Relaxed structures from a DFT study of Mg on Ga's site at the Ga core of the Lomer edge dislocation in GaP (F-43m)

They can include metastable forms and reference structures, such as a clean host or a free molecule. Learned potentials proposed many of the starting structures, and made any amorphous part.

The defect in the dipole's cell (Ga279MgP280, charge +1), relaxed in r2SCAN:
560
Lattice="19.1433 -19.3605 -1.9294 19.1434 19.3605 1.9258 0 0 15.4207" pbc="T T T"
P 10.207 -5.201 -0.105
Ga 8.996 -1.135 -0.055
Ga 11.418 -1.135 -0.055
Ga 19.172 -17.301 -0.003
P 17.368 -15.869 -0.002
P 21.188 -15.917 -0.003
Ga 19.657 -11.77 -0.002
Ga 23.494 -11.799 -0.003
Ga 15.91 -11.674 0
Ga 12.146 -11.508 -0.001
P 21.593 -10.386 -0.002
P 25.491 -10.449 -0.003
P 10.207 -10.256 -0.001
P 14.08 -10.266 -0.002
P 17.82 -10.337 -0.001
Ga 8.308 -6.436 -0.029
Ga 12.106 -6.435 -0.03
Ga 15.874 -6.315 -0.004
Ga 19.597 -6.225 -0.004
Ga 23.452 -6.206 -0.003
Ga 27.379 -6.12 -0.003
Ga 31.322 -6.12 -0.003
P 6.467 -5.04 -0.013
P 13.947 -5.04 -0.014
P 17.66 -4.846 -0.006
P 21.469 -4.827 -0.003
P 25.355 -4.768 -0.003
P 33.347 -4.768 -0.003
P 29.351 -4.652 -0.003
Ga 5.319 -0.789 -0.005
Ga 15.095 -0.789 -0.006
Ga 1.465 -0.714 -0.001
Ga 18.949 -0.714 -0.003
Ga 22.832 -0.67 -0.002
Ga 35.87 -0.67 -0.003
Ga 26.782 -0.575 -0.002
Ga 31.919 -0.575 -0.003
P 8.398 -2.39 1.842
P 12.016 -2.391 1.842
P 18.786 -18.645 1.926
Ga 17.586 -14.51 1.926
Ga 21.399 -14.549 1.925
P 23.408 -13.197 1.925
P 19.545 -13.139 1.925
P 15.839 -12.999 1.926
Ga 10.207 -8.965 1.927
Ga 14.064 -8.97 1.924
Ga 17.823 -8.998 1.926
Ga 21.599 -8.996 1.925
Ga 25.485 -9.017 1.925
Ga 29.351 -9.023 1.924
P 8.274 -7.703 1.921
P 12.14 -7.702 1.921
P 15.944 -7.627 1.925
P 19.689 -7.591 1.925
P 23.53 -7.609 1.925
P 27.417 -7.557 1.925
Mg 10.207 -3.964 1.949
Ga 6.549 -3.743 1.916
Ga 13.866 -3.743 1.915
Ga 17.49 -3.493 1.921
Ga 21.295 -3.454 1.925
Ga 25.226 -3.37 1.925
Ga 33.476 -3.371 1.924
Ga 29.351 -3.22 1.925
P 4.897 -2.144 1.915
P 15.517 -2.144 1.914
P 19.296 -2.065 1.924
P 23.148 -2.032 1.925
P 35.553 -2.032 1.924
P 27.153 -1.926 1.925
P 31.549 -1.926 1.925
Ga 7.882 1.86 1.885
Ga 12.532 1.86 1.884
Ga 3.892 2.022 1.917
Ga 16.522 2.022 1.916
Ga 20.386 2.059 1.924
Ga 24.174 2.117 1.926
Ga 34.528 2.118 1.924
Ga 27.701 2.575 1.925
Ga 31.001 2.574 1.925
P 10.207 3.016 1.917
P 6.001 3.341 1.926
P 14.413 3.341 1.925
P 18.369 3.444 1.926
P 22.19 3.491 1.926
P 25.756 3.769 1.926
P 32.945 3.769 1.925
P 29.351 4.12 1.925
Ga 8.269 7.432 1.924
Ga 12.145 7.432 1.924
Ga 16.064 7.562 1.926
Ga 19.901 7.59 1.926
Ga 23.647 7.686 1.926
Ga 27.412 7.852 1.925
P 10.207 8.893 1.926
P 14.067 8.911 1.926
P 17.965 8.974 1.926
P 21.738 9.024 1.926
P 25.478 9.095 1.925
Ga 23.684 13.045 1.923
Ga 19.961 13.135 1.924
Ga 16.107 13.154 1.926
P 18.088 14.533 1.925
P 21.897 14.514 1.921
Ga 8.412 -1.423 3.849
Ga 12.001 -1.423 3.847
Ga 5.254 -0.812 3.847
Ga 15.16 -0.812 3.847
Ga 22.068 15.867 3.848
Ga 19.171 -17.301 3.854
P 17.368 -15.869 3.853
P 21.188 -15.916 3.853
Ga 19.658 -11.771 3.853
Ga 23.494 -11.798 3.852
Ga 15.91 -11.674 3.852
Ga 12.147 -11.508 3.854
P 21.593 -10.386 3.852
P 25.491 -10.449 3.852
P 10.207 -10.257 3.853
P 14.08 -10.265 3.852
P 17.821 -10.338 3.853
Ga 8.289 -6.459 3.881
Ga 12.125 -6.459 3.88
Ga 15.874 -6.315 3.854
Ga 19.597 -6.226 3.853
Ga 23.452 -6.206 3.852
Ga 27.379 -6.12 3.852
Ga 31.322 -6.12 3.852
P 6.47 -5.035 3.856
P 13.944 -5.036 3.856
P 17.659 -4.845 3.852
P 21.469 -4.828 3.853
P 25.355 -4.768 3.852
P 33.347 -4.768 3.852
P 29.351 -4.652 3.852
Ga 1.455 -0.719 3.854
Ga 18.959 -0.72 3.852
Ga 22.834 -0.67 3.853
Ga 35.868 -0.67 3.852
Ga 26.783 -0.575 3.853
Ga 31.919 -0.575 3.852
P 7.421 0.605 3.87
P 12.993 0.605 3.869
P 3.507 0.685 3.854
P 16.907 0.685 3.853
P 20.772 0.716 3.853
P 24.657 0.785 3.853
P 34.045 0.786 3.852
P 28.231 1.294 3.853
P 30.471 1.294 3.853
Ga 10.207 4.483 3.853
Ga 6.157 4.729 3.854
Ga 14.258 4.729 3.853
Ga 18.159 4.812 3.853
Ga 21.972 4.85 3.853
Ga 25.659 5.091 3.853
Ga 33.043 5.091 3.852
Ga 29.351 5.367 3.852
P 8.248 5.986 3.854
P 12.166 5.986 3.854
P 16.149 6.164 3.853
P 20.013 6.221 3.853
P 23.719 6.362 3.853
P 27.417 6.571 3.852
P 31.285 6.571 3.852
Ga 14.073 10.343 3.854
Ga 17.959 10.363 3.853
Ga 21.734 10.363 3.853
Ga 25.494 10.39 3.85
P 23.613 11.734 3.852
P 12.141 11.804 3.854
P 16.028 11.751 3.854
P 19.868 11.769 3.853
Ga 18.263 15.906 3.853
P 20.262 17.296 3.852
P 10.207 -5.252 3.953
P 18.789 -18.647 5.781
Ga 17.585 -14.51 5.78
Ga 21.397 -14.548 5.782
P 23.404 -13.192 5.781
P 19.543 -13.138 5.78
P 15.838 -12.998 5.78
Ga 10.207 -8.978 5.787
Ga 14.085 -8.996 5.794
Ga 17.828 -9 5.781
Ga 21.601 -8.996 5.78
Ga 25.485 -9.017 5.78
Ga 29.351 -9.022 5.781
P 8.254 -7.743 5.803
P 12.16 -7.743 5.802
P 15.949 -7.63 5.782
P 19.691 -7.591 5.781
P 23.53 -7.609 5.78
P 27.417 -7.556 5.78
Ga 10.207 -3.962 5.799
Ga 6.545 -3.751 5.795
Ga 13.868 -3.75 5.794
Ga 17.475 -3.495 5.782
Ga 21.288 -3.454 5.78
Ga 25.224 -3.371 5.78
Ga 33.478 -3.371 5.78
Ga 29.351 -3.221 5.78
P 4.917 -2.133 5.791
P 15.497 -2.133 5.79
P 19.283 -2.065 5.782
P 23.143 -2.032 5.78
P 35.559 -2.032 5.779
P 27.152 -1.927 5.78
P 31.55 -1.927 5.78
Ga 7.88 1.88 5.828
Ga 12.534 1.88 5.828
Ga 3.891 2.023 5.791
Ga 16.523 2.023 5.789
Ga 20.387 2.06 5.782
Ga 24.174 2.118 5.781
Ga 34.528 2.118 5.779
Ga 27.701 2.575 5.78
Ga 31.001 2.575 5.78
P 10.207 3.024 5.796
P 5.996 3.35 5.788
P 14.419 3.349 5.787
P 18.37 3.444 5.781
P 22.19 3.491 5.781
P 25.757 3.77 5.78
P 32.945 3.77 5.779
P 29.351 4.12 5.78
Ga 8.269 7.432 5.784
Ga 12.145 7.432 5.783
Ga 16.064 7.562 5.781
Ga 19.901 7.589 5.78
Ga 23.648 7.686 5.779
Ga 27.411 7.852 5.78
P 10.207 8.894 5.782
P 14.067 8.912 5.781
P 17.965 8.974 5.781
P 21.737 9.023 5.78
P 25.478 9.095 5.778
Ga 23.683 13.045 5.781
Ga 19.961 13.134 5.781
Ga 16.107 13.154 5.781
P 18.089 14.533 5.781
P 21.898 14.515 5.78
P 8.468 -2.473 5.863
P 11.946 -2.472 5.862
Ga 19.171 -17.302 7.708
P 17.368 -15.871 7.707
P 21.185 -15.916 7.708
Ga 19.659 -11.771 7.709
Ga 23.492 -11.794 7.708
Ga 15.918 -11.684 7.713
Ga 12.148 -11.516 7.711
P 21.592 -10.383 7.708
P 25.49 -10.446 7.708
P 10.207 -10.267 7.713
P 14.087 -10.281 7.718
P 17.822 -10.339 7.709
Ga 8.293 -6.437 7.714
Ga 12.121 -6.436 7.714
Ga 15.879 -6.321 7.711
Ga 19.596 -6.225 7.709
Ga 23.451 -6.206 7.708
Ga 27.379 -6.12 7.708
Ga 31.323 -6.12 7.707
P 10.207 -5.177 7.745
P 6.459 -5.038 7.725
P 13.955 -5.038 7.725
P 17.658 -4.844 7.712
P 21.468 -4.826 7.709
P 25.354 -4.767 7.708
P 33.348 -4.768 7.708
P 29.351 -4.652 7.708
Ga 5.314 -0.786 7.719
Ga 15.1 -0.785 7.718
Ga 1.466 -0.715 7.711
Ga 18.949 -0.715 7.71
Ga 22.831 -0.67 7.708
Ga 35.87 -0.67 7.707
Ga 26.782 -0.575 7.707
Ga 31.92 -0.575 7.707
P 7.415 0.535 7.72
P 12.998 0.535 7.72
P 3.518 0.672 7.712
P 16.896 0.673 7.71
P 20.769 0.713 7.708
P 24.656 0.784 7.708
P 34.046 0.785 7.706
P 28.231 1.294 7.707
P 30.471 1.293 7.707
Ga 10.207 4.488 7.726
Ga 6.151 4.735 7.716
Ga 14.264 4.734 7.715
Ga 18.161 4.813 7.71
Ga 21.973 4.85 7.708
Ga 25.658 5.09 7.707
Ga 33.043 5.09 7.707
Ga 29.351 5.366 7.707
P 8.245 5.989 7.713
P 12.169 5.989 7.713
P 16.154 6.168 7.71
P 20.015 6.222 7.708
P 23.719 6.362 7.707
P 27.417 6.569 7.707
P 31.285 6.569 7.706
Ga 14.073 10.344 7.709
Ga 17.958 10.363 7.708
Ga 21.73 10.361 7.708
Ga 25.473 10.365 7.72
P 23.609 11.73 7.708
P 12.141 11.804 7.709
P 16.028 11.751 7.709
P 19.866 11.769 7.709
Ga 18.27 15.906 7.709
Ga 22.082 15.865 7.71
P 20.275 17.295 7.71
Ga 8.998 -1.142 7.757
Ga 11.416 -1.142 7.756
P 18.789 -18.647 9.636
Ga 17.589 -14.516 9.636
Ga 21.398 -14.549 9.636
P 23.403 -13.191 9.633
P 19.544 -13.139 9.636
P 15.843 -13.008 9.637
Ga 10.207 -8.976 9.639
Ga 14.073 -8.98 9.638
Ga 17.826 -9 9.637
Ga 21.599 -8.996 9.636
Ga 25.484 -9.016 9.636
Ga 29.351 -9.021 9.635
P 8.269 -7.719 9.641
P 12.145 -7.719 9.641
P 15.947 -7.63 9.64
P 19.689 -7.591 9.637
P 23.529 -7.608 9.636
P 27.417 -7.556 9.635
Ga 10.207 -3.88 9.644
Ga 6.573 -3.714 9.644
Ga 13.841 -3.714 9.643
Ga 17.468 -3.485 9.638
Ga 21.286 -3.452 9.636
Ga 25.223 -3.37 9.635
Ga 33.479 -3.37 9.635
Ga 29.351 -3.22 9.635
P 8.451 -2.426 9.643
P 11.963 -2.426 9.643
P 4.917 -2.127 9.64
P 15.497 -2.126 9.639
P 19.283 -2.064 9.637
P 23.143 -2.031 9.636
P 35.558 -2.031 9.635
P 27.152 -1.926 9.635
P 31.55 -1.926 9.635
Ga 7.859 1.857 9.649
Ga 12.555 1.857 9.649
Ga 3.886 2.021 9.641
Ga 16.528 2.021 9.639
Ga 20.387 2.058 9.636
Ga 24.173 2.116 9.635
Ga 34.528 2.117 9.634
Ga 27.701 2.573 9.634
Ga 31.001 2.573 9.634
P 10.207 3.004 9.64
P 5.989 3.345 9.638
P 14.425 3.344 9.638
P 18.373 3.444 9.636
P 22.19 3.489 9.635
P 25.757 3.768 9.634
P 32.945 3.768 9.634
P 29.351 4.119 9.634
Ga 8.268 7.435 9.64
Ga 12.147 7.435 9.64
Ga 16.066 7.566 9.637
Ga 19.9 7.589 9.636
Ga 23.64 7.676 9.64
Ga 27.41 7.845 9.638
P 10.207 8.895 9.638
P 14.068 8.914 9.637
P 17.966 8.976 9.637
P 21.736 9.022 9.636
P 25.47 9.079 9.645
Ga 23.678 13.039 9.638
Ga 19.961 13.135 9.637
Ga 16.108 13.154 9.637
P 18.09 14.534 9.637
P 21.9 14.516 9.639
P 10.207 -5.172 11.539
Ga 19.171 -17.302 11.564
P 17.367 -15.871 11.565
P 21.185 -15.916 11.563
Ga 19.659 -11.772 11.563
Ga 23.494 -11.798 11.563
Ga 15.917 -11.683 11.561
Ga 12.148 -11.515 11.563
P 21.594 -10.386 11.563
P 25.491 -10.448 11.562
P 10.207 -10.268 11.563
P 14.086 -10.279 11.558
P 17.822 -10.34 11.564
Ga 8.294 -6.426 11.565
Ga 12.121 -6.425 11.565
Ga 15.871 -6.311 11.565
Ga 19.593 -6.222 11.564
Ga 23.45 -6.205 11.563
Ga 27.379 -6.12 11.563
Ga 31.323 -6.12 11.563
P 6.463 -5.025 11.566
P 13.951 -5.025 11.566
P 17.656 -4.841 11.564
P 21.467 -4.826 11.564
P 25.354 -4.767 11.563
P 33.348 -4.767 11.563
P 29.351 -4.652 11.563
Ga 8.996 -1.173 11.565
Ga 11.418 -1.174 11.565
Ga 5.323 -0.783 11.567
Ga 15.091 -0.783 11.566
Ga 1.468 -0.713 11.566
Ga 18.946 -0.713 11.564
Ga 22.83 -0.669 11.563
Ga 35.871 -0.669 11.562
Ga 26.782 -0.575 11.563
Ga 31.92 -0.574 11.562
P 7.425 0.528 11.564
P 12.989 0.528 11.563
P 3.519 0.671 11.565
P 16.894 0.671 11.564
P 20.769 0.714 11.563
P 24.656 0.785 11.563
P 34.046 0.785 11.562
P 28.231 1.294 11.563
P 30.471 1.294 11.563
Ga 10.207 4.477 11.563
Ga 6.149 4.735 11.562
Ga 14.266 4.735 11.561
Ga 18.16 4.812 11.564
Ga 21.969 4.844 11.564
Ga 25.657 5.086 11.563
Ga 33.045 5.086 11.563
Ga 29.351 5.361 11.563
P 8.246 5.986 11.563
P 12.168 5.985 11.563
P 16.154 6.169 11.562
P 20.014 6.221 11.564
P 23.715 6.353 11.564
P 27.416 6.563 11.563
P 31.285 6.563 11.563
Ga 14.074 10.345 11.565
Ga 17.959 10.364 11.565
Ga 21.732 10.36 11.564
Ga 25.485 10.38 11.564
P 23.611 11.73 11.567
P 12.141 11.805 11.565
P 16.029 11.752 11.565
P 19.868 11.769 11.565
Ga 18.272 15.909 11.564
Ga 22.089 15.875 11.565
P 20.274 17.297 11.564
P 18.788 -18.647 13.491
Ga 17.586 -14.51 13.492
Ga 21.398 -14.548 13.49
P 23.406 -13.195 13.491
P 19.544 -13.138 13.492
P 15.839 -12.999 13.493
Ga 10.207 -8.973 13.487
Ga 14.08 -8.988 13.482
Ga 17.826 -8.999 13.491
Ga 21.601 -8.997 13.49
Ga 25.485 -9.017 13.49
Ga 29.351 -9.023 13.489
P 8.258 -7.734 13.476
P 12.156 -7.734 13.476
P 15.948 -7.63 13.489
P 19.692 -7.592 13.49
P 23.53 -7.609 13.49
P 27.417 -7.557 13.49
Ga 10.207 -3.895 13.453
Ga 6.577 -3.713 13.492
Ga 13.838 -3.713 13.492
Ga 17.467 -3.484 13.491
Ga 21.286 -3.452 13.491
Ga 25.223 -3.37 13.491
Ga 33.478 -3.37 13.49
Ga 29.351 -3.22 13.49
P 8.456 -2.429 13.48
P 11.958 -2.43 13.48
P 4.918 -2.127 13.491
P 15.496 -2.127 13.49
P 19.283 -2.064 13.491
P 23.143 -2.031 13.491
P 35.558 -2.031 13.49
P 27.152 -1.926 13.491
P 31.55 -1.926 13.49
Ga 7.855 1.868 13.475
Ga 12.559 1.868 13.474
Ga 3.886 2.02 13.49
Ga 16.529 2.02 13.489
Ga 20.387 2.059 13.491
Ga 24.174 2.117 13.492
Ga 34.528 2.117 13.49
Ga 27.701 2.573 13.491
Ga 31.001 2.573 13.491
P 10.207 3.007 13.485
P 5.984 3.351 13.485
P 14.43 3.35 13.485
P 18.373 3.444 13.492
P 22.191 3.489 13.493
P 25.757 3.768 13.492
P 32.945 3.768 13.491
P 29.351 4.118 13.492
Ga 8.268 7.432 13.49
Ga 12.146 7.432 13.489
Ga 16.064 7.562 13.492
Ga 19.899 7.588 13.491
Ga 23.641 7.678 13.488
Ga 27.41 7.845 13.489
P 10.207 8.894 13.491
P 14.067 8.912 13.491
P 17.964 8.974 13.492
P 21.736 9.021 13.491
P 25.472 9.081 13.485
Ga 23.687 13.049 13.492
Ga 19.964 13.138 13.492
Ga 16.108 13.155 13.492
P 18.091 14.535 13.492
P 21.902 14.519 13.492
P 7.415 0.546 15.393
P 12.999 0.546 15.393
P 3.52 0.67 15.419
P 16.894 0.67 15.417
P 20.769 0.714 15.419
P 24.656 0.785 15.419
P 34.046 0.785 15.418
P 28.231 1.294 15.419
P 30.471 1.294 15.419
Ga 10.207 4.483 15.405
Ga 6.153 4.729 15.416
Ga 14.261 4.729 15.416
Ga 18.16 4.812 15.418
Ga 21.973 4.85 15.419
Ga 25.658 5.09 15.419
Ga 33.044 5.09 15.418
Ga 29.351 5.366 15.418
P 8.246 5.986 15.417
P 12.168 5.986 15.417
P 16.151 6.165 15.42
P 20.014 6.222 15.42
P 23.719 6.362 15.42
P 27.417 6.569 15.419
P 31.285 6.569 15.419
Ga 14.073 10.343 15.419
Ga 17.957 10.363 15.419
Ga 21.731 10.362 15.418
Ga 25.478 10.372 15.408
P 23.61 11.731 15.416
P 12.141 11.804 15.419
P 16.028 11.751 15.419
P 19.866 11.768 15.417
Ga 18.272 15.909 15.419
Ga 22.09 15.876 15.419
P 20.274 17.296 15.418
